Calculated properties

We ran r2SCAN meta-GGA on ErMgSn (I4/mmm, #139) and found that its imaginary part of the interband dielectric function at 3 eV is 14 and its imaginary part of the interband dielectric function at 5 eV is 8.0.
We ran r2SCAN meta-GGA on Y$_2$AgAl (P4/mmm, #123) and found that its imaginary part of the interband dielectric function at 3 eV is 12 and its imaginary part of the interband dielectric function at 5 eV is 4.3.
We ran r2SCAN meta-GGA on ScMgAgAl (F$\bar{4}$3m, #216) and found that its imaginary part of the interband dielectric function at 0.5 eV is 12, its imaginary part of the interband dielectric function at 0.75 eV is 15, its imaginary part of the interband dielectric function at 1 eV is 35, its imaginary part of the interband dielectric function at 1.25 eV is 32, its imaginary part of the interband dielectric function at 1.5 eV is 18 and its imaginary part of the interband dielectric function at 2 eV is 13.
We ran r2SCAN meta-GGA on Y2NbIr4Si3 (P-4m2) and found that its imaginary part of the interband dielectric function at 3 eV is 18 and its imaginary part of the interband dielectric function at 5 eV is 11.